1. Co3Ni3Pd2 (R3m): PET-OMat-S (machine-learned potential) second-order elastic constant C44 69.19 GPa, polycrystalline Poisson's ratio ν (Hill average) 0.304, longitudinal acoustic velocity (polycrystalline average) 5.531 km s⁻¹, transverse wave speed cT in a polycrystalline solid 2.933 km s⁻¹, Debye temperature from elastic constants 424.9 K
2. HInSnSr (P3m1): PBEsol second-order elastic constant C44 28.16 GPa, polycrystalline Poisson's ratio ν (Hill average) 0.220, longitudinal acoustic velocity (polycrystalline average) 3.692 km s⁻¹, transverse wave speed cT in a polycrystalline solid 2.212 km s⁻¹, Debye temperature from elastic constants 253.8 K
3. Mo5V3 (P4/mmm): PET-MAD-S 1.6 (machine-learned potential) second-order elastic constant C44 64.14 GPa, polycrystalline Poisson's ratio ν (Hill average) 0.307
4. InSc2Zr (I4/mmm): MACE-MPA-0 (machine-learned potential) second-order elastic constant C44 38.63 GPa, polycrystalline Poisson's ratio ν (Hill average) 0.263, longitudinal acoustic velocity (polycrystalline average) 4.528 km s⁻¹, transverse wave speed cT in a polycrystalline solid 2.570 km s⁻¹, Debye temperature from elastic constants 300.2 K
5. GaMoO4 (I4_1md): MACE-MPA-0 (machine-learned potential) second-order elastic constant C44 77.68 GPa, polycrystalline Poisson's ratio ν (Hill average) 0.312, longitudinal acoustic velocity (polycrystalline average) 7.109 km s⁻¹, transverse wave speed cT in a polycrystalline solid 3.714 km s⁻¹, Debye temperature from elastic constants 553.9 K
6. Cu2RuW (P4/mmm): MACE-MPA-0 (machine-learned potential) second-order elastic constant C44 115.6 GPa, polycrystalline Poisson's ratio ν (Hill average) 0.355, longitudinal acoustic velocity (polycrystalline average) 5.227 km s⁻¹, transverse wave speed cT in a polycrystalline solid 2.478 km s⁻¹, Debye temperature from elastic constants 348.7 K
7. CuMgScZn (F-43m): PBEsol second-order elastic constant C44 68.36 GPa, polycrystalline Poisson's ratio ν (Hill average) 0.265, longitudinal acoustic velocity (polycrystalline average) 5.310 km s⁻¹, transverse wave speed cT in a polycrystalline solid 3.003 km s⁻¹, Debye temperature from elastic constants 391.8 K
8. AgAl2CuSe4 (I-42m): PET-OMat-S (machine-learned potential) second-order elastic constant C44 28.29 GPa, polycrystalline Poisson's ratio ν (Hill average) 0.335, longitudinal acoustic velocity (polycrystalline average) 4.294 km s⁻¹, transverse wave speed cT in a polycrystalline solid 2.138 km s⁻¹, Debye temperature from elastic constants 248.9 K
9. CaSnN2 (R-3m): PBEsol second-order elastic constant C44 89.32 GPa, polycrystalline Poisson's ratio ν (Hill average) 0.236, longitudinal acoustic velocity (polycrystalline average) 6.888 km s⁻¹, transverse wave speed cT in a polycrystalline solid 4.046 km s⁻¹, Debye temperature from elastic constants 568.0 K
10. Mo2N6V3Zr (P3m1): MACE-MPA-0 (machine-learned potential) second-order elastic constant C44 138.9 GPa, polycrystalline Poisson's ratio ν (Hill average) 0.315
11. ordered In0.8Ga0.2P0.8As0.2 (I-4m2): PET-MAD-S 1.6 (machine-learned potential) second-order elastic constant C44 43.85 GPa, polycrystalline Poisson's ratio ν (Hill average) 0.284, empirically estimated Vickers hardness 4.957 GPa, longitudinal acoustic velocity (polycrystalline average) 4.751 km s⁻¹, transverse wave speed cT in a polycrystalline solid 2.609 km s⁻¹, Debye temperature from elastic constants 295.9 K
12. hexagonal cadmium telluride: Stillinger-Weber (force field) second-order elastic constant C44 18.21 GPa, polycrystalline Poisson's ratio ν (Hill average) 0.298, longitudinal acoustic velocity (polycrystalline average) 3.436 km s⁻¹, transverse wave speed cT in a polycrystalline solid 1.844 km s⁻¹, Debye temperature from elastic constants 189.3 K; vs expt.: CdTe (F-43m): Poisson's ratio = 0.4; CdTe (zincblende, F-43m): longitudinal speed of sound = 3.4 km/s (300 K), transverse speed of sound = 1.7 km/s (300 K), Debye temperature = 160 K (calorimetric, low-temperature limit)
13. In2MgPo4 (I-42m): PET-MAD-S 1.6 (machine-learned potential) second-order elastic constant C44 13.85 GPa, polycrystalline Poisson's ratio ν (Hill average) 0.293, longitudinal acoustic velocity (polycrystalline average) 2.325 km s⁻¹, transverse wave speed cT in a polycrystalline solid 1.258 km s⁻¹, Debye temperature from elastic constants 123.9 K
14. Nb5W2 (I4/mmm): PET-OMat-S (machine-learned potential) second-order elastic constant C44 12.75 GPa, polycrystalline Poisson's ratio ν (Hill average) 0.431, longitudinal acoustic velocity (polycrystalline average) 4.605 km s⁻¹, transverse wave speed cT in a polycrystalline solid 1.601 km s⁻¹, Debye temperature from elastic constants 208.3 K
15. GeO8Sr6 (Fm-3m): PBEsol second-order elastic constant C44 52.90 GPa, polycrystalline Poisson's ratio ν (Hill average) 0.251
16. ZrFeRhGa (F-43m): PBEsol second-order elastic constant C44 94.01 GPa, polycrystalline Poisson's ratio ν (Hill average) 0.302, longitudinal acoustic velocity (polycrystalline average) 5.865 km s⁻¹, transverse wave speed cT in a polycrystalline solid 3.125 km s⁻¹, Debye temperature from elastic constants 428.4 K
17. Co2Fe2Ge (R-3m): MACE-MPA-0 (machine-learned potential) second-order elastic constant C44 70.51 GPa, polycrystalline Poisson's ratio ν (Hill average) 0.332, longitudinal acoustic velocity (polycrystalline average) 6.033 km s⁻¹, transverse wave speed cT in a polycrystalline solid 3.026 km s⁻¹, Debye temperature from elastic constants 444.3 K
18. Co6Pd (R-3m): MEAM (force field) second-order elastic constant C44 86.65 GPa, polycrystalline Poisson's ratio ν (Hill average) 0.313, longitudinal acoustic velocity (polycrystalline average) 5.968 km s⁻¹, transverse wave speed cT in a polycrystalline solid 3.112 km s⁻¹, Debye temperature from elastic constants 456.5 K
19. Co4Mo (C2/m): CHGNet 0.3.0 (machine-learned potential) second-order elastic constant C44 116.2 GPa, polycrystalline Poisson's ratio ν (Hill average) 0.347, longitudinal acoustic velocity (polycrystalline average) 5.755 km s⁻¹, transverse wave speed cT in a polycrystalline solid 2.783 km s⁻¹, Debye temperature from elastic constants 412.9 K
20. AlGaInSb3 (P3m1): PET-OMat-S (machine-learned potential) second-order elastic constant C44 20.54 GPa, polycrystalline Poisson's ratio ν (Hill average) 0.271, empirically estimated Vickers hardness 3.426 GPa
21. GeInN2Ti4 (P-6m2): PET-OMAD-S (machine-learned potential) second-order elastic constant C44 103.6 GPa, polycrystalline Poisson's ratio ν (Hill average) 0.251, longitudinal acoustic velocity (polycrystalline average) 6.463 km s⁻¹, transverse wave speed cT in a polycrystalline solid 3.725 km s⁻¹, Debye temperature from elastic constants 520.7 K
22. Ge2Ta2Ti (P4/mbm): PET-MAD-S 1.6 (machine-learned potential) second-order elastic constant C44 104.3 GPa, polycrystalline Poisson's ratio ν (Hill average) 0.242, longitudinal acoustic velocity (polycrystalline average) 5.029 km s⁻¹, transverse wave speed cT in a polycrystalline solid 2.935 km s⁻¹, Debye temperature from elastic constants 382.8 K
23. Co4Pt5Ni4 (I4/m): PET-OMat-S (machine-learned potential) second-order elastic constant C44 115.4 GPa, polycrystalline Poisson's ratio ν (Hill average) 0.307, longitudinal acoustic velocity (polycrystalline average) 4.595 km s⁻¹, transverse wave speed cT in a polycrystalline solid 2.425 km s⁻¹, Debye temperature from elastic constants 344.4 K
24. ordered Hf1.5Zr0.5Se3 (R-3): PET-MAD-S 1.6 (machine-learned potential) second-order elastic constant C44 55.63 GPa, max. Γ phonon freq. (computed cell) 226.5 cm⁻¹, formation energy referenced to the R-3 phases of Hf2Se3 and Zr2Se3 1.565 meV/atom, polycrystalline Poisson's ratio ν (Hill average) 0.228, longitudinal acoustic velocity (polycrystalline average) 4.104 km s⁻¹, transverse wave speed cT in a polycrystalline solid 2.436 km s⁻¹
25. strontium digermanide (SrGe2) (R-3m): PBEsol second-order elastic constant C44 39.53 GPa, polycrystalline Poisson's ratio ν (Hill average) 0.239, longitudinal acoustic velocity (polycrystalline average) 4.314 km s⁻¹, transverse wave speed cT in a polycrystalline solid 2.528 km s⁻¹, Debye temperature from elastic constants 284.0 K
26. Ca2Pd3Sn2 (R3m): SevenNet-0 (machine-learned potential) second-order elastic constant C44 21.95 GPa, polycrystalline Poisson's ratio ν (Hill average) 0.354
27. Ag3Mg4Pd2 (P-3m1): MACE-MPA-0 (machine-learned potential) second-order elastic constant C44 22.25 GPa, polycrystalline Poisson's ratio ν (Hill average) 0.359, longitudinal acoustic velocity (polycrystalline average) 3.837 km s⁻¹, transverse wave speed cT in a polycrystalline solid 1.798 km s⁻¹, Debye temperature from elastic constants 232.2 K
28. NiPdSn4 (P4/mmm): MACE-MPA-0 (machine-learned potential) second-order elastic constant C44 14.42 GPa, polycrystalline Poisson's ratio ν (Hill average) 0.371, longitudinal acoustic velocity (polycrystalline average) 3.647 km s⁻¹, transverse wave speed cT in a polycrystalline solid 1.650 km s⁻¹, Debye temperature from elastic constants 196.2 K
29. Cd4GdLa3Pd8 (R-3m): MACE-MPA-0 (machine-learned potential) second-order elastic constant C44 22.81 GPa, max. Γ phonon freq. (computed cell) 165.7 cm⁻¹, polycrystalline Poisson's ratio ν (Hill average) 0.329, longitudinal acoustic velocity (polycrystalline average) 3.349 km s⁻¹, transverse wave speed cT in a polycrystalline solid 1.692 km s⁻¹, Debye temperature from elastic constants 200.7 K
30. Ir5Nb4Zn (P4/mmm): MACE-MPA-0 (machine-learned potential) second-order elastic constant C44 102.8 GPa, polycrystalline Poisson's ratio ν (Hill average) 0.324, longitudinal acoustic velocity (polycrystalline average) 4.996 km s⁻¹, transverse wave speed cT in a polycrystalline solid 2.550 km s⁻¹, Debye temperature from elastic constants 338.9 K
31. BiCCaLa2 (P4/mmm): PET-OMat-S (machine-learned potential) second-order elastic constant C44 37.62 GPa, polycrystalline Poisson's ratio ν (Hill average) 0.215
32. BaCuGa3 (I4mm): PET-OMat-S (machine-learned potential) second-order elastic constant C44 36.21 GPa, polycrystalline Poisson's ratio ν (Hill average) 0.268, longitudinal acoustic velocity (polycrystalline average) 3.741 km s⁻¹, transverse wave speed cT in a polycrystalline solid 2.106 km s⁻¹, Debye temperature from elastic constants 249.1 K